crystal  symmetry  case  functional  remark  result
Mo (110), bare  -  reaction Ru(tmm)(CO)3 → C7H5O3Ru* + H* (by C-H scission; Ru(tmm)(CO)3 = tricarbonyl(trimethylenemethane)ruthenium) at a full inhibitor layer of 3-hexyne (bound by hexyne → C6H9* + ½ H2; 3.3 per nm²), less one molecule per cell,, 1.54 nm² supercell, gas pressure 10 Pa  transition-state theory on rev-vdW-DF2//r2SCAN+rVV10  not checked against measurements; an unconfirmed saddle; with estimated vibrations  Arrhenius activation energy of the reaction from the adsorbed state (250 °C) 1.26 eV; log10 of the rate constant of the reaction from the adsorbed state in s⁻¹ (250 °C) 1.0; log10 of the reverse rate constant in s⁻¹ (250 °C) 1.5; log10 of the reaction probability per collision (250 °C) -4.6
a single Mo adatom on two layers of pseudomorphic Ir on Ru(0001)  -  -  DFT (PBEsol)  not checked against measurements; the added element's arrangement is assumed  hopping diffusion barrier in the easiest direction 0.633 eV
La_Zn substitutional defect at the 180° DW on (21-30) in wz-ZnO  -  IDB* with kinks 2.5 u.c. apart, migration step = shift of the existing kinks, q = +1, A_wall = 89 Å² per defect  HSE06 on r2SCAN+rVV10 geometries  not checked against measurements; uncorrected for its images' field, which can attract the wall  barrier for the wall to step through the defect (easier direction) 0.241 eV; barrier for the wall to step through the defect (harder direction) 0.252 eV; highest overall climb for the wall to pass the defect (easier direction) 0.557 eV; highest overall climb for the wall to pass the defect (harder direction) 0.598 eV
HfCl₄ on W(110) precovered with 0.5 ML O in threefold hollow sites, (2×1) cell  -  intact molecule, surface coverage 0.88 nm^-2  r2SCAN+rVV10  partly dissociated, with a bond stretched by over 18%; at best metastable, as a reacted form is lower in r2SCAN+rVV10  net Bader charge on the adsorbate -0.02 e; work function change on adsorption 0.56 eV
gaseous TiCl(OH)3  -  -  PBE0-D3(BJ)  -  Ti-Cl distance (centre to ligand) 2.223 Å; Ti-O distance (centre to ligand) 1.782 Å; intrinsic atomic orbital charge on the central Ti 1.49 e; Bader charge on the central Ti 2.30 e
Hf₀.₅Zr₀.₅O₂:Sc (Pca2₁, 6.25% cation-site substitution, 1.56% of O sites vacant for charge balance)  -  (111) film, +3% biaxial strain, Hf₁₅Zr₁₅Sc₂O₆₃ SQS cell, homogeneous polarization switching via the tetragonal phase  r2SCAN+rVV10  this method missed its lab check; real films switch at far lower fields  intrinsic coercive field from the path's steepest slope (forward) 4.4 MV/cm; intrinsic coercive field from the path's steepest slope (backward) 4.6 MV/cm
reaction Ni(iPr-dad)* → Ni(CH3CH(CH3)NCHCHNC(CH3)CH3)* + H* on Ni(111)  -  iPr-dad: 1,4-diisopropyl-1,4-diazabutadiene  harmonic transition-state theory on RPBE//rev-vdW-DF2  -  log10 of the forward rate constant in s⁻¹ (200 °C) 5.9; log10 of the forward rate constant in s⁻¹ (300 °C) 7.1; log10 of the forward rate constant in s⁻¹ (400 °C) 8.0; log10 of the backward rate constant in s⁻¹ (300 °C, per site at unit coverages) 6.1
a-GaZnO (Ga:Zn = 1:1)  -  nearest metal to an H on metal at an O vacancy holding one H (charge +1)  LAK on r2SCAN geometries  such values missed their lab check; a learned potential made the glass; some sites include a lasting rearrangement of the glass  size of the quadrupole coupling C_Q of ⁶⁷Zn (mean over 4 sites where that is Zn) 16.5 MHz; size of the quadrupole coupling C_Q of ⁶⁷Zn (lowest of 4 sites where that is Zn) 8.2 MHz; size of the quadrupole coupling C_Q of ⁶⁷Zn (highest of 4 sites where that is Zn) 23.1 MHz; scatter (1σ) of the size of the quadrupole coupling C_Q of ⁶⁷Zn (over 4 sites where that is Zn) 6.2 MHz
bare α-Al2O3(0001)  -  surface Al atom (bonded to 3 O, and to Cl of the adsorbate; 0.2 Å above the adsorbate-free surface's top heavy atom) beside intact adsorbed SiCl4, coverage 0.73 per nm²  HSE06 ΔSCF on r2SCAN+rVV10 geometries  its lab check passed, but had no case like this; its calibration, in a metal, may not carry over; at best metastable, as a reacted form is lower  core-level Al 2p3/2 binding energy (from the vacuum level of the adsorbate-free surface, calibrated to one measured line) 78.76 eV
polar dissociation of an isolated SiBr₂I molecule to SiBr₂⁺ and I⁻ by electron impact  -  -  PBE0-D3(BJ)//ωB97X-D3(BJ)  not checked against measurements  thermochemical threshold energy at 0 K 7.80 eV
bare Rh(111)  -  N atom (bonded to 2 C and Ta, and to Rh of the surface; one of 3 alike) of intact adsorbed Ta(NMe2)5, coverage 1.01 per nm²  r2SCAN on r2SCAN+rVV10 geometries  at best metastable, as a reacted form is lower  Bader charge of N (ground state) -1.13 e; Bader charge of N (with the core hole, counting its charge) -1.15 e; adsorbate's gain of Bader electrons with the core hole (which overstates the charge transfer) 0.73; range of the initial-state N 1s shifts over the like atoms (highest less lowest) 0.31 eV
cubic copper  Fm-3m  foreign Al atom on the (111) crystal face, Al adatom attached to the close-packed B-type step (triangular microfacet) of unreconstructed vicinal (332), terrace width 11.7 Å, one Al per 7.6 Å of step  DFT (PBEsol)  converged only to about 0.04 eV  change in the work function from the clean surface's 0.00 eV